Within r2SCAN, ordered Ga0.5Al0.5As0.5Sb0.5 in R3m (-3% biaxial strain in the (0001) plane, other dimensions held) is found to have a mean nearest-neighbor separation of 2.476 angstrom, a minimum first-shell distance around Al of 2.432 angstrom and a longest Al–neighbour distance in the first coordination sphere of 2.565 angstrom.
Within HSE06, Ta2Nb2C3 in R3m is found to have an average volume per atom of 12 A^3/atom.
AlBiO3 in C2/m (+1% biaxial strain in the (001) plane) was studied in SevenNet-0 (machine-learned potential), where its average volume per atom equals 13 A^3/atom.
Y2ZrP3 in I4/mmm (+1% biaxial strain in the (001) plane) was studied in HSE06 (remark: without LO-TO splitting), where its top zone-centre optical mode equals 344 1/cm.